Computed values

ordered Ga0.5Al0.5Sb (No. 160), -2% biaxial strain in the (0001) plane | GLLB-SC | calculated band gap: 0.9 eV